First-principles data

formula	system	method	remark	result
gaseous CF3CHF	name: 1,2,2,2-tetrafluoroethyl radical	ωB97M-V//ωB97X-D3(BJ)	not checked against measurements	vertical ionization potential 10.24 eV; EA (vertical) 0.66 eV; vertical detachment energy (VDE) of the anion 2.39 eV
gaseous AlCl(OSiH3)	name: chloro(siloxo)aluminium	CCSD(T)//ωB97X-D3(BJ)	not checked against measurements	vertical ionization potential 8.54 eV; adiabatic ionization energy 7.44 eV; EA (vertical) 1.65 eV; electron affinity E(optimized neutral) − E(optimized anion) 2.17 eV; vertical detachment energy (VDE) of the anion 2.79 eV
gaseous AuF3	name: gold trifluoride	PBE0-D3(BJ)//ωB97X-D3(BJ)	not checked against measurements	vertical ionization potential 12.57 eV; adiabatic ionization energy 12.42 eV; EA (vertical) 3.93 eV; electron affinity E(optimized neutral) − E(optimized anion) 4.37 eV; vertical detachment energy (VDE) of the anion 4.94 eV
gaseous HfCpF	name: (cyclopentadienyl)fluorohafnium	ωB97M-V//ωB97X-D3(BJ)	not checked against measurements; spin-contaminated; not a one-electron transition, so may not be a spectrum's first strong band	vertical ionization potential 6.94 eV
gaseous N2H2	name: diazene	B2GP-PLYP-D3(BJ)//ωB97X-D3(BJ)	-	vertical ionization potential 10.05 eV; adiabatic ionization energy 9.41 eV
gaseous Ga(SiCl3)Cl2	name: dichloro(trichlorosilyl)gallium	PBE0-D3(BJ)//ωB97X-D3(BJ)	not checked against measurements	vertical ionization potential 10.28 eV; adiabatic ionization energy 9.60 eV; EA (vertical) 1.02 eV; electron affinity E(optimized neutral) − E(optimized anion) 2.10 eV; vertical detachment energy (VDE) of the anion 3.21 eV
gaseous TiCl2(NEtMe)	name: dichloro(ethylmethylamido)titanium	ωB97M-V//ωB97X-D3(BJ)	not checked against measurements	vertical ionization potential 7.90 eV; ionization energy (adiabatic, cation rearranged) 7.52 eV; EA (vertical) 0.79 eV; electron affinity E(optimized neutral) − E(optimized anion) 1.32 eV; vertical detachment energy (VDE) of the anion 1.80 eV
gaseous TiCl3(OSiMe3)	name: trichloro(trimethylsiloxo)titanium	B2GP-PLYP-D3(BJ)//ωB97X-D3(BJ)	not checked against measurements	vertical ionization potential 10.77 eV; adiabatic ionization energy 9.64 eV; EA (vertical) 1.38 eV; electron affinity E(optimized neutral) − E(optimized anion) 2.12 eV; vertical detachment energy (VDE) of the anion 2.69 eV